Computed values

Calculations on SrCaCo(PO4)2 (space group P-1) with r²SCAN+U yield a mean Bader basin volume V_Bader of Sr of 17.4 Å3, a mean Bader basin volume V_Bader of Ca of 11.6 Å3, a mean Bader basin volume V_Bader of Co of 9.9 Å3, a mean Bader basin volume V_Bader of P of 2.8 Å3 and a mean Bader basin volume V_Bader of O of 14.9 Å3.

With r²SCAN, we obtain for Ga1 Pd6 Sn1 (space group P4/mmm) a mean Bader basin volume V_Bader of Pd of 15.9 Å3, a mean Bader basin volume V_Bader of Ga of 12.1 Å3 and a mean Bader basin volume V_Bader of Sn of 15.3 Å3.

Calculations on Ag3 Cu1 (space group C2/m) with r²SCAN yield a Drude plasma energy ħΩ_p of 8.32 eV, a √⟨v_F²⟩ of 12.5 ×10⁵ m/s, a ρλ of 9.18 ×10⁻¹⁶ Ω m², a minimum plasma frequency of 8.11 eV, a largest principal plasma frequency of 8.52 eV and a resistivity × MFP along the best axis of 8.80 ×10⁻¹⁶ Ω m².

With r²SCAN+rVV10, we obtain for Ce1 P2 S7 Tl2 (space group P21/c) a magnitude of the spin contribution to the cerium magnetic moment in the presence of SOC of 0.97 μB and a total spin moment (SOC included) of 0.99 μB per formula unit.

With r²SCAN+rVV10, we obtain for Ba2 In1 N1 Zn1 (space group P21/m) an ε1 at 633 nm of 5.7 and a dielectric loss factor ε″ at 633 nm wavelength of 7.8.

Calculations on 99Ru Mössbauer spectroscopy of Co2 Mo1 Ru1 (space group P4/mmm) with r²SCAN yield a Ru IS vs. Ru metal of 0.09 mm/s, a Ru quadrupole interaction eQV_zz of -0.04 mm/s, a main component Vzz of the EFG tensor at Ru of -0.52 ×10²¹ V/m² and a quadrupole asymmetry parameter for ruthenium of 0.00.

Calculations on Yb2ZnOsO6 (space group C2/m) with HSE yield a calculated min. direct gap of 0.88 eV.

With r²SCAN, we obtain for Mn2Co4Ga2C (space group I4/mmm) a number of electrons in occupied 3d states per Mn atom of 5.7, a Mn 3d-band center vs. EF (occupied states) of -2.69 eV, a number of electrons in occupied 3d states per Co atom of 7.8, a Co 3d-band center vs. EF (occupied states) of -2.23 eV, a number of electrons in occupied 4s states per Ga atom of 1.2 and a Ga 4s-band center vs. EF (occupied states) of -7.57 eV.